We ran PET-OMAD-S (machine-learned potential) on TaW2N3 (No. 187) and found that its lowest ω_opt(Γ) (< 0 if imaginary) is 82.16 cm^-1.

We ran WC on NbMoN2 (No. 187) (remark: doubtful: it includes the strain energy of another functional's geometry) and found that its E_form is -0.9 eV/atom.

We ran AM05 on CsCl-type CoAl and found that its volume per atom is 11 Å3/atom.

When InSbSe2Te (R3m) (-1% biaxial strain in the (0001) plane) is calculated with PBE+D3(BJ), the strain energy per atom is 1.431 meV/atom and the mean in-plane stress σ∥ (positive = tensile) is -0.844 GPa.